DFT results

Calculations on trigonal ZrSnS3Se [P3m1, #156] with GW (G0W0 from LDA) yield a calculated band gap of 0.8 eV.
With LDA, we obtain for tetragonal MnO2 (manganese dioxide) [P42nm, #102] a magnetization M of 0.0 μB/atom.
With r2SCAN, we obtain for beta′-ZnAu an electronic density of states near the Fermi level (within about 0.2 eV) of 0.227 states/eV per atom and a mean Fermi speed of 15.24 10⁵ m/s.
Calculations on tetragonal NaAgSe [P4/nmm, #129] (under biaxial strain of +1.5% in the (001) plane, other dimensions fixed) with LDA yield a mean NN distance of 2.802 Å, a d_min(Ag–first shell) of 2.734 Å and a first-shell Ag bond distance (max.) of 3.187 Å.